Simulation summary

Formula & Functional & Remark & Result \\
\hline
V2C on β-Ga2O3(001) & r2SCAN with HSE06 band edges & this method failed its lab check & φBn 0.02 eV; φBp 4.17 eV \\
film of hexagonal BaAl2O4(0001) on InSe(0001) [P-6m2] & r2SCAN+rVV10 & - & work of separation per unit area 0.32 J/m2; d_min (film–substrate) 2.89 Å; interface dipole 0.45 eV \\